DFT results

compound & symmetry & method & hole effective mass (harmonic mean over directions) [m₀] \\
\hline
BaO$_9$Pb$_2$Ti$_3$ & Cmmm & DFT (PBEsol) & 0.620 \\